| Formula | System | Functional | Remark | Thermodynamic charge transition level ε(+1/-1) referenced to the In0.5Ga0.5As valence band maximum [eV] |
|---|---|---|---|---|
| an As vacancy near the interface of Al2O3 on cation-terminated In0.5Ga0.5As(001) | 7.9 Å into the In0.5Ga0.5As from interface 2, the lower cation-terminated (001) face of In0.5Ga0.5As against Al2O3, at a site bonded to 2 Ga + 2 In | TASK | one site in one model; the same calculation in HSE06 missed its lab check | 0.61 |